Computed values

Task: estimate the transition-state theory on ωB97M-V//r²SCAN+rVV10 result for the reaction [C8H17O3P]H* + Ru(EtCp)2 → [C8H17O3P]Ru(EtCp)* + EtCpH (Ru(EtCp)2 = bis(ethylcyclopentadienyl)ruthenium) at a full inhibitor layer of octylphosphonic acid (bound by OctPO3H2 + OH* → PC8H18O3* + H2O; 4.1 per nm²) on amorphous SiO$_2$ with 4.1 OH/nm² (1.45 nm² cell, gas at 10 Pa) (remark: not checked against measurements; from a constrained structure, not a true saddle; one patch of a glass that a learned potential made; the slab has a lower form; with estimated vibrations).
Answer: Arrhenius activation energy of the reaction from the adsorbed state (250 °C) 5.80 eV, log10 of the rate constant of the reaction from the adsorbed state in s⁻¹ (250 °C) -44.8 and log10 of the reaction probability per collision (250 °C) -57.2